Simulation summary

We ran transition-state theory on optB88-vdW//r2SCAN+rVV10 on TaCl5 adsorbed on a full inhibitor layer of (dimethylamino)trimethylsilane (bound by SiMe3(NMe2) + H* → SiC3H9* + C2H7N; 2.8 per nm²), less one molecule per cell, on amorphous SiO2 surface with an OH density of 4.1 nm⁻² (1.45 nm² surface unit cell) (remark: not checked against measurements; one patch of a glass that a learned potential made; the slab has a lower form; with estimated vibrations) and found that its Arrhenius Ea for molecular desorption at 400 °C is 0.91 eV, its log10[k_des,mol (s⁻¹)] at 250 °C is 8.7, its log10[k_des,mol (s⁻¹)] at 400 °C is 10.7 and its log10[k_des,mol (s⁻¹)] at 550 °C is 12.0.
When HfCl4 adsorbed on a full inhibitor layer of (dimethylamino)trimethylsilane (bound by SiMe3(NMe2) → SiC4H12N* + CH3*; 0.9 per nm²) on bare amorphous Al2O3 (1.11 nm² cell) is calculated with transition-state theory on ωB97M-V//r2SCAN+rVV10 (remark: not checked against measurements; one patch of a glass that a learned potential made; with estimated vibrations), the Arrhenius Ea for molecular desorption at 250 °C is 2.70 eV, the log10[k_des,mol (s⁻¹)] at 150 °C is -13.5, the log10[k_des,mol (s⁻¹)] at 250 °C is -7.4 and the log10[k_des,mol (s⁻¹)] at 350 °C is -3.2.
When bis(cyclopentadienyl)ruthenium adsorbed on a full inhibitor layer of acetic acid (bound by AcOH + NH2* → C2H3O2* + NH3; 4.3 per nm²) on amorphous Si3N4 with surface densities of 4.3 NH2 and 4.3 NH per nm² (1.16 nm² surface unit cell) is calculated with transition-state theory on rev-vdW-DF2//r2SCAN+rVV10 (remark: not checked against measurements; one patch of a glass that a learned potential made; the slab has a lower form; with estimated vibrations), the Arrhenius Ea for molecular desorption at 250 °C is 0.56 eV, the log10[k_des,mol (s⁻¹)] at 150 °C is 9.6, the log10[k_des,mol (s⁻¹)] at 250 °C is 10.9 and the log10[k_des,mol (s⁻¹)] at 350 °C is 11.8.
We ran transition-state theory on rev-vdW-DF2//r2SCAN+rVV10 on bis(ethylbenzene)molybdenum adsorbed on a full inhibitor layer of 3-hexyne (bound by hexyne → C6H9* + ½ H2; 3.4 per nm²), less one molecule per cell, on clean (110) facet of W (1.48 nm² surface unit cell) (remark: not checked against measurements; a structure isn't fully relaxed; with estimated vibrations) and found that its Arrhenius Ea for molecular desorption at 250 °C is 0.82 eV, its log10[k_des,mol (s⁻¹)] at 150 °C is 8.7, its log10[k_des,mol (s⁻¹)] at 250 °C is 10.6 and its log10[k_des,mol (s⁻¹)] at 350 °C is 11.8.
When (cyclopentadienyl)tris(dimethylamido)hafnium adsorbed on a full inhibitor layer of butylamine (bound by BuNH2 → C4H10N* + ½ H2; 2.5 per nm²), less one molecule per cell, on clean (0001) facet of Ru (1.57 nm² surface unit cell) is calculated with transition-state theory on r2SCAN+rVV10 (remark: not checked against measurements; with estimated vibrations), the Arrhenius Ea for molecular desorption at 250 °C is 2.09 eV, the log10 of the prefactor of molecular desorption in s⁻¹ at 250 °C is 23.9, the log10[k_des,mol (s⁻¹)] at 150 °C is -1.1, the log10[k_des,mol (s⁻¹)] at 250 °C is 3.7 and the log10[k_des,mol (s⁻¹)] at 350 °C is 6.9.
When butylphosphonic acid adsorbed on clean (110) facet of Mo (1.12 nm² surface unit cell) is calculated with transition-state theory on rev-vdW-DF2//r2SCAN+rVV10 (remark: this method missed its lab check on desorption), the Arrhenius Ea for molecular desorption at 250 °C is 1.75 eV, the log10[k_des,mol (s⁻¹)] at 150 °C is -1.8, the log10[k_des,mol (s⁻¹)] at 250 °C is 2.2, the log10[k_des,mol (s⁻¹)] at 350 °C is 4.9 and the log10[k_des,mol (s⁻¹)] at 450 °C is 6.8.
When aniline adsorbed on hydroxylated m-HfO2(-111) (2.3 terminal OH/nm², 2.3 bridging OH/nm²) (1.31 nm² surface unit cell) is calculated with transition-state theory on optB88-vdW//r2SCAN+rVV10 (remark: not checked against measurements), the Arrhenius Ea for molecular desorption at 250 °C is 1.53 eV, the log10[k_des,mol (s⁻¹)] at 150 °C is -0.2, the log10[k_des,mol (s⁻¹)] at 250 °C is 3.3, the log10[k_des,mol (s⁻¹)] at 350 °C is 5.7 and the log10[k_des,mol (s⁻¹)] at 450 °C is 7.4.
When 1-hexene adsorbed on clean (111) facet of Cu (0.88 nm² surface unit cell) is calculated with transition-state theory on r2SCAN+rVV10, the Arrhenius Ea for molecular desorption at 250 °C is 0.89 eV, the log10 of the prefactor of molecular desorption in s⁻¹ at 250 °C is 17.5, the log10[k_des,mol (s⁻¹)] at 150 °C is 6.8, the log10[k_des,mol (s⁻¹)] at 250 °C is 8.9, the log10[k_des,mol (s⁻¹)] at 350 °C is 10.2 and the log10[k_des,mol (s⁻¹)] at 450 °C is 11.2.